Computed values

crystal, system, method, remark, infrared intensity per cell for polarization perpendicular to the surface [km/mol]
otherwise H-covered Si(001)-2×1, "band of the symmetric Ge-H stretch of GeH3 bonded to Ge (one mode per cell) at the reacting site before the step GeH3* → GeH* + H2(g) (at the two atoms of one dimer (Ge-GeH3 and Ge-H)), 2.4 nm² cell", r²SCAN+rVV10, "not checked against measurements; this method's intensities are noisy on Si and Ge, and weak ones by twofold or more", 40
α-cristobalite SiO2(101) with 4.9 single silanols per nm², "band of the bend of OH bonded to Ru and Si (one mode per cell) at the reacting site after the step O-H* + RuCp2 → O-Ru(C5H5)* + CpH, 1.6 nm² cell", rev-vdW-DF2, not checked against measurements; the product may have lower forms, 0.3